Calculations on the RbNdSe₂ (101̄4)/Te₃SeO₈ (001) interface with r²SCAN+rVV10 yield an ideal work of separation of 0.306 J m-2, a minimum distance across the interface d_min of 2.60 Å and an interface dipole potential step ΔV of 0.0520 eV. With r²SCAN+rVV10, we obtain for the InGaP₂ (001) [zincblende (100)]/zinc phosphide (001) interface an ideal work of separation of 0.797 J m-2, a minimum distance across the interface d_min of 2.40 Å and an interface dipole potential step ΔV of 0.0246 eV. With r²SCAN+rVV10 with HSE06 band edges, we obtain for the SrTl (110)/Sr₂ZnN₂ (001) contact (remark: this method failed a lab check: a barrier's change between two metals on one substrate) an n-SBH of 0.471 eV and a p-SBH of 1.15 eV. Calculations on barium magnesium tungstate (111) grown on Ba₃As₂O₈ (0001) with r²SCAN+rVV10 with HSE06 band edges yield a VBM of Ba₂MgWO₆ relative to Ba₃As₂O₈ of 1.35 eV and a CBM of Ba₂MgWO₆ relative to Ba₃As₂O₈ of -0.631 eV. Calculations on the beryllium (0001)/hexagonal lanthanum (0001) interface with r²SCAN+rVV10 yield an ideal work of separation of 2.81 J m-2, a minimum distance across the interface d_min of 2.80 Å and a contact potential difference of 2.02 eV. With r²SCAN+rVV10, we obtain for the strontium (101̄1)/RuAl₂ (001) interface a minimum distance across the interface d_min of 2.83 Å and an interface dipole potential step ΔV of -2.08 eV. With r²SCAN+rVV10 with HSE06 band edges, we obtain for Fm-3m GeTe(110) on F-43m TiNiSn(110), fit 3 a VBM of GeTe relative to TiNiSn of 0.540 eV and a CBM of GeTe relative to TiNiSn of 0.226 eV. With r²SCAN+rVV10, we obtain for P-31m BaSb2O6(10-12) on P63/mmc CuScO2(11-20) an ideal work of separation of 1.42 J m-2, a minimum distance across the interface d_min of 1.97 Å and an interface dipole potential step ΔV of 0.449 eV. With r²SCAN+rVV10 with HSE06 band edges, we obtain for the titanium carbide (100)/yttrium nitride (100) contact (remark: this method failed a lab check: a barrier's change between two metals on one substrate) an n-SBH of 0.531 eV and a p-SBH of 0.534 eV. With r²SCAN+rVV10 with HSE06 band edges, we obtain for the zirconium disilicide (010)/SrCuAs (101̄0) contact (remark: this method failed a lab check: a barrier's change between two metals on one substrate) an n-SBH of 0.737 eV and a p-SBH of -0.212 eV. With r²SCAN+rVV10, we obtain for the tungsten disilicide (101)/titanium disilicide (001) [Fddd] interface, coincidence cell 2 an ideal work of separation of 3.06 J m-2, a minimum distance across the interface d_min of 2.27 Å and a contact potential difference of 1.56 eV. Calculations on lead fluoride (111) covered by nickel (111) with r²SCAN+rVV10 with HSE06 band edges yield an n-SBH of 2.31 eV. With r²SCAN+rVV10, we obtain for the aluminum (111)/calcium hydride (100) interface a minimum distance across the interface d_min of 1.78 Å and an interface dipole potential step ΔV of 1.21 eV. With r2SCAN, we obtain for LaMoN₃ (C2/c, no. 15) an energy released on reaction with solid Cu of 0.00 eV per Cu atom and a first-step copper uptake by weight of starting material of 0.0 %. With r²SCAN+rVV10, we obtain for ceria (110) covered by antimony (0001) (remark: this method failed a lab check: a work of adhesion's change between two substrates) an ideal work of separation of 0.410 J m-2, a work of adhesion (capped at twice the metal surface energy) of 0.409 J m-2 and a contact angle (CA) of 68.9 deg. With r2SCAN, we obtain for the interface between zirconium and germanium (100) an energy per unit interface area of -2.04 J m-2. Calculations on ScZrN₂ (P4/mmm, no. 123) with r2SCAN yield a r²SCAN adhesion energy per unit area on copper (111) of 1.61 J m-2 and a wetting ratio with the copper (111) surface calculated using the r²SCAN meta-GGA of 0.51. Calculations on C2/m Al2O3(100) on C2/m AlNbO4(001) with r²SCAN+rVV10 with HSE06 band edges yield a VBM of Al₂O₃ relative to AlNbO₄ of 0.126 eV and a CBM of Al₂O₃ relative to AlNbO₄ of 1.65 eV. Calculations on the sodium (100)/Zr₅Al₃C (101̄0) interface with r²SCAN+rVV10 yield an ideal work of separation of 1.22 J m-2, a minimum distance across the interface d_min of 3.14 Å and a contact potential difference of -1.99 eV. With r²SCAN+rVV10 with HSE06 band edges, we obtain for the lead (111)/gadolinium indate (112̄0) contact (remark: this method failed a lab check: a barrier's change between two metals on one substrate; 4f levels left out) an n-SBH of 0.217 eV and a p-SBH of 3.32 eV. With r²SCAN+rVV10 with HSE06 band edges, we obtain for aluminum phosphide (111)A grown on gallium arsenide (111)B, coincidence cell 3 a VBM of AlP relative to GaAs of -1.34 eV and a CBM of AlP relative to GaAs of -0.385 eV. With r²SCAN+rVV10, we obtain for Cmc21 Ag2GeS3(100) on Pnma GeS(100) an ideal work of separation of 0.307 J m-2, a minimum distance across the interface d_min of 2.65 Å and an interface dipole potential step ΔV of 0.365 eV. With r²SCAN+rVV10, we obtain for Ta-terminated tungsten carbide-structured tantalum nitride (0001) covered by rhenium (0001) an ideal work of separation of 6.16 J m-2, a work of adhesion (capped at twice the metal surface energy) of 6.16 J m-2, a contact angle (CA) of 22.9 deg and a vertical distance across the interface of 2.35 Å. Calculations on the lead sulfide (100)/indium arsenide (110) interface, coincidence cell 2 with r²SCAN+rVV10 yield an ideal work of separation of 0.581 J m-2, a minimum distance across the interface d_min of 2.61 Å and an interface dipole potential step ΔV of -0.890 eV.